First-principles data

HSE gives an O monovacancy adjacent to a substitutional Hf impurity at the Al site in rhombohedral perovskite LaAlO3 (ground-state structure at each charge state q) (remark: rough, as the host's stress is far from linear; the supercell may bias an open shell's anisotropy; a charge isn't stable at this strain; not checked against measurements) a defect level E(0/-1) − E_v in the most stable orientation, uniaxially stressed along [100] to -1% strain of 5.178 eV and a defect level E(0/-1) − E_v in the most stable orientation, uniaxially stressed along [100] to +1% strain of 5.175 eV.